Formula  Symmetry  Functional  Remark  Result
Hf2PtS4Se2  C2/m, no. 12  PET-MAD-S 1.6+D3(BJ) (machine-learned potential)  without LO-TO splitting  highest phonon wavenumber at q = 0 (without LO–TO splitting) 323 cm-1
TaCoRh  C2/m, no. 12  SevenNet-0 (machine-learned potential)  -  cell volume per atom 14.0 Å3/atom